Computed values

Crystal, Case, Theory, Remark, Result
α-cristobalite SiO2(101) slab bearing 4.9 single silanols (≡Si-OH) per square nanometer of surface, "band of the O-H stretch of weakly hydrogen-bonded OH bonded to Si (the lower in wavenumber of 2 such; 4 modes per cell) at the reacting site before the step O-H* + RuCpEt(CO)2 → O-Ru(C5H5)(CO)2* + C2H6, 1.6 nm² cell", PBEsol, not checked against measurements, absolute IR intensity A per cell (E-field perpendicular to the surface) 57 km/mol
β-phase Si3N4 (0001) surface with areal densities of 6.0 NH2/nm² and 6.0 NH/nm², "band of the scissor of NH2 bonded to Hf and Si (3 modes per cell) at the reacting site after the step N-H* + HfI4 → N-HfI3* + HI, 1.5 nm² cell", PBEsol, not checked against measurements; the product may have lower forms, absolute IR intensity A per cell (E-field perpendicular to the surface) 18 km/mol
H-terminated Si(100)-(2×1) (one H per dimer atom), "band of the Si-H stretch of SiH bonded to three Si (the higher in wavenumber of 2 such; 2 modes per cell) at the reacting site after the step Si-H* + Mo(NtBu)2(NMe2)2 → Si-Mo(NtBu)2(NMe2)* + HNMe2, 1.2 nm² cell", rev-vdW-DF2, not checked against measurements; the product may have lower forms, absolute IR intensity A per cell (E-field perpendicular to the surface) 16 km/mol
a-InGaZnO4 surface at a coverage of 6.9 OH/nm², "band of the antisymmetric Si-C stretch of CH3 bonded to Si (mixed with the rock of CH3 bonded to Si; skeletal bend at Si bonded to two C and two O; one mode per cell) at the reacting site after the step O-H* + O-SiMe2(NMe2)* → (O)2SiMe2* + HNMe2 (earlier: SiMe2(NMe2)2 binds at O-H and loses NMe2 as HNMe2), 1.2 nm² cell", rev-vdW-DF2, "not checked against measurements; one small patch, and a learned potential made the glass; the product may have lower forms", absolute IR intensity A per cell (E-field perpendicular to the surface) 25 km/mol
hydroxylated α-Al2O3(0001) surface with 15.3 bridging OH groups per nm², "band of the O-H stretch of hydrogen-bonded OH bonded to two Al (the 4th highest in wavenumber of 4 such; one mode per cell) at the reacting site after the step O-H* + (O)2HfCl2* → (O)3HfCl* + HCl (earlier: HfCl4 binds at O-H and loses Cl as HCl, then the grafted group loses Cl as HCl to another O-H), 1.4 nm² cell", PBEsol, "not checked against measurements; the product may have lower forms; rough, from few k-points", "integrated IR absorption intensity per cell, summed over both in-plane polarisations 780 km/mol"
bare (0001)-oriented Ru, "band of the rock of CH3 bonded to C (the 3rd highest in wavenumber of 4 such; 2 modes per cell) at the reacting site after the step ZnEt2 → ZnEt* + Et*, 1.0 nm² cell", PBEsol, not checked against measurements; the product may have lower forms, absolute IR intensity A per cell (E-field perpendicular to the surface) 0.0 km/mol